When the wet-etch step in which HF in water breaks the Si-Cl bond of SiH3-Cl (3 further explicit waters, etchant at 1 mol/L, associative path) is calculated with r²SCAN-D4/SMD//B3LYP-D4 (remark: this method missed its lab check; the change with temperature is unreliable), the log10 of the Eyring rate per bond in s⁻¹ (80 °C, 1 mol/L of etchant) is 8.3.

When the gas-phase dissociative ionization e⁻ + B(NMe2)2 → B(NMe2) + NMe2⁺ (rearranged) + 2 e⁻ is calculated with PBE0-D3(BJ)//ωB97X-D3(BJ) (remark: not checked against measurements), the thermochemical threshold energy at 0 K is 9.35 eV.

When the point defect As_{In} in ordered In0.5Al0.5P (space group P-4m2, tetragonal) is calculated with HSE06, the distance from the As atom to its nearest neighbour, P (charge +2) is 2.37 Å, the displacement of the As atom from the lattice site (charge +2) is 0.01 Å, the distance from the As atom to its nearest neighbour, P (charge +1) is 2.45 Å, the displacement of the As atom from the lattice site (charge +1) is 0.00 Å, the distance from the As atom to its nearest neighbour, P (charge 0) is 2.51 Å and the displacement of the As atom from the lattice site (charge 0) is 0.02 Å.

We ran RPBE on Ti GB diffusion, Σ13 (431)[-111] symmetric tilt boundary in bcc Mo (remark: the same calculation in r2SCAN missed its lab check) and found that its migration barrier of the pair of substitutional Ti and a vacancy on Mo sites (along [-111]) is 1.39 eV, its migration barrier of the pair of substitutional Ti and a vacancy on Mo sites (along [2-57]) is 1.45 eV, its migration barrier of the Ti interstitial or interstitialcy (along [-111]) is 1.07 eV and its migration barrier of the Ti interstitial or interstitialcy (along [2-57]) is 1.18 eV.

We ran HSE06 on r²SCAN geometries on an O atom (bonded to 2 In, 1 Ga and 1 Zn; 3.92 Å from the defect) at interstitial H (charge -1; as a hydroxyl; nearest metals Ga at 2.4 Å, In at 2.5 Å, Ga at 2.7 Å, Zn at 2.7 Å and In at 2.7 Å) in a-In–Ga–Zn–O with cation ratio In:Ga:Zn = 2:1:1 (remark: such values missed their lab check; a learned potential made the glass; metals trap two of the electrons, and in HSE06 such forms are almost never as stable as charge +1; includes a lasting rearrangement of the glass) and found that its quadrupole coupling C_Q of ¹⁷O is -2.11 MHz.

When the reaction Mg-O + HF → Mg-F + H-O of one molecule with one Mg-O bond in amorphous MgAl2O4 network (at one 2.01 Å bond picked for a low transition state, with the attacked Mg bonded to 5 O, and the leaving O to 2 Al and 1 Mg at angles of 98° and 151° to the bond, in the product) is calculated with r²SCAN+rVV10 (remark: a learned potential made the glass; other bonds change too; the attacked bond doesn't fully break), the Bader charge of the attacked Mg is 1.70 e, the Bader charge of the leaving O is -1.55 e, the Bader charge of the molecule's F is -0.89 e and the Bader charge of the transferred H is 0.63 e.

We ran r²SCAN on an N vacancy near the interface of Si3N4 on GaN(1-100) (4.1 Å into the amorphous Si3N4 from interface 2, at a site bonded to 3 Si) (remark: one site in one model; one charge is only metastable; the same calculation in HSE06 missed its lab check) and found that its transition level above valence band of GaN (+1/0) is 3.25 eV, its transition level above valence band of GaN (+1/-1) is 3.24 eV and its transition level above valence band of GaN (0/-1) is 3.22 eV.

We ran rev-vdW-DF2 on an ordered monolayer of the carboxylic acid C7HF5O2 (R-COOH → RCOO* + H*, R = pentafluorophenyl, H* on a surface anion) on adsorbate-free GaN(10-10) (4.06 molecules per nm², 2 per cell) (remark: this kind of calculation missed its lab check; such tilts were far too large) and found that its mean tilt of the tails from the surface normal is 22.5 degrees.

When HfS2 in space group P-3m1 doped to 3.1×10²⁰ cm⁻³ with N on the S sublattice (1.04% of sites) (bulk layered crystal, periodic array of neutral dopants, at the undoped r2SCAN+rVV10 lattice, no spin-orbit coupling) is calculated with r²SCAN on r²SCAN+rVV10 geometries (remark: not checked against measurements), the shift of the valence band edge on doping (aligned at the host's cores) is 0.010 eV, the spectral weight kept by the valence band edge is 97 %, the share of the valence band edge on N is 0.1 %, the shift of the conduction band edge on doping (aligned at the host's cores) is 0.026 eV, the spectral weight kept by the conduction band edge is 93 % and the share of the conduction band edge on N is 0.0 %.

When the step in which adsorbed CH2 and adsorbed O react to give adsorbed CH and adsorbed OH on Ir(100) is calculated with harmonic transition-state theory on rev-vdW-DF2 (remark: this method missed its lab check on barriers), the log10 of the backward rate constant in s⁻¹ (300 °C, per site at unit coverages) is 1.8.

When a lone Ga ad-atom on W(110) is calculated with r²SCAN+rVV10, the distance to the nearest W atom (at its lowest site) is 2.54 Å, the height above the clean surface's outermost atom (at its lowest site) is 1.91 Å, the Bader charge (at its lowest site) is -0.12 e and the magnitude of its Hirshfeld spin moment (at its lowest site) is 0.00 μB.

We ran r²SCAN on Pd hopping between interstitial positions in Ta2C (space group P-3m1, trigonal) (remark: not checked against measurements) and found that its migration barrier (within the (001) plane) is 3.38 eV, its upper bound on the migration barrier (in all three dimensions) is 3.96 eV and its solution energy at the highest saddle (against bulk Pd) is 9.26 eV.

We ran LC-ωPBE-D3(BJ)/SMD//B3LYP-D4 on the aqueous cleavage of the Sc-O bond of Sc(OH)F(H2O)-OSc(OH)2(H2O) (a cluster model of Sc2O3) by H2O2 (keeping its O-O bond) (3 further explicit waters, etchant at 1 mol/L, a path on which the metal first binds the new group) (remark: this method missed its lab check; includes the metal's uptake of water; the metal may hold too few waters; forms with a further bridge, which can be much lower, were left out) and found that its Gibbs energy of the reactant complex relative to the separated reactants (25 °C) is -66.3 kJ/mol, its Gibbs energy of the first transition state relative to the separated reactants (Sc-O forms, 25 °C) is -43.2 kJ/mol, its Gibbs energy of the first intermediate relative to the separated reactants (with the bond whole and a new group other than water on the metal, 25 °C) is -74.5 kJ/mol, its Gibbs energy of the second intermediate relative to the separated reactants (with the bond whole and a new group other than water on the metal, 25 °C) is -74.5 kJ/mol, its Gibbs energy of the third transition state relative to the separated reactants (Sc-O breaks, 25 °C) is -36.9 kJ/mol and its Gibbs energy of the product complex relative to the separated reactants (25 °C) is -58.2 kJ/mol.

We ran r²SCAN on a Si vacancy near the interface of Si4O5N2 on Si(001) (1.0 Å into the Si from interface 1, at a site bonded to 1 O + 3 Si) (remark: one site in one model; its rebonding leaves an atom further out short of a bond; the same calculation in HSE06 missed its lab check) and found that its effective correlation energy U (charge +1) is 0.45 eV.

When an ordered monolayer of the amine C10H6F17N (R-NH2 → RNH2*, R = 1H,1H,2H,2H-perfluorodecyl) on bare Re(0001) substrate (2.54 molecules per nm², 1 per cell) is calculated with r²SCAN+rVV10 on rev-vdW-DF2 geometries (remark: not checked against measurements), the reaction energy per molecule (from the uncoated surface and the gas, negative if favourable) is -2.12 eV and the work function of the uncoated surface is 5.18 eV.

When a Zn atom (neighbours O at 1.94, 1.95 and 1.96 Å; nearest metal Zn at 2.51 Å; 2.25 Å from the defect) with the most spin in its sphere at an O vacancy holding one H (charge 0; as H on metal; the missing O was bonded to 5 Zn; nearest metals Zn at 2.0 Å, Zn at 2.2 Å, Zn at 2.2 Å, Zn at 2.4 Å and Zn at 2.5 Å) in amorphous GaZnO_x (Ga/Zn = 1/5) is calculated with HSE06 on r²SCAN geometries (remark: not checked against measurements; a learned potential made the glass; it may ionize in a larger cell; the isotropic part lacks core polarization; this form is never the stable one in HSE06), the isotropic ⁶⁷Zn hyperfine coupling is 350 MHz, the principal ⁶⁷Zn hyperfine value (smallest in size) is 337 MHz, the principal ⁶⁷Zn hyperfine value (middle in size) is 340 MHz and the principal ⁶⁷Zn hyperfine value (largest in size) is 373 MHz.